| Crystal | Space group | Case | Method | Remark | net spin moment [Bohr magnetons per atom] | experimental value |
|---|---|---|---|---|---|---|
| rhombohedral F6Li2MoNa | R-3, No. 148 | uniaxial [0001] strain of +3%, laterally clamped | GGA-PBEsol | - | 0.30 | - |
| rhombohedral AlCo2La | R-3m, No. 166 | - | mBEEF | - | 0.75 | - |
| ZrNb2ReS8 | P3m1 | +1.6% biaxial strain in the (0001) plane | HISS | - | 0.16 | - |
| monoclinic FeMnNi8Pt2 | C2/m, No. 12 | - | r2SCAN+rVV10 | - | 1.13 | - |
| Mo3Rh2Co | P-6m2 | at 4 GPa | LDA | - | 0.05 | - |
| orthorhombic CuO3Si | Pmma, No. 51 | +3% [010] uniaxial strain | PBEsol+SOC | not the ground state | 0.20 | - |
| rhombohedral Al3VZr2 | R-3m, No. 166 | +2.4% [0001] uniaxial strain | GGA-PBEsol | - | 0.07 | - |
| FeNiP | P-62m | +3.6% shear strain between [11-20] and [0001] | HSE06 | - | 0.99 | - |
| CrRh3 | P63/mmc | - | GGA-PBEsol | - | 0.10 | - |
| rhombohedral CoNi3 | R-3m, No. 166 | (0001) in-plane biaxial strain of +0.8% | HSE06 | - | 1.08 | unstrained CoNi3 (Fm-3m): saturation moment per atom 0.9 μB (extrapolated to 0 K and infinite field, magnetic induction) |
| tetragonal AuCo2In | P4/mmm, No. 123 | - | GGA-PBEsol | - | 0.50 | - |
| orthorhombic FeO4V | F222, No. 22 | - | r²SCAN | - | 0.00 | - |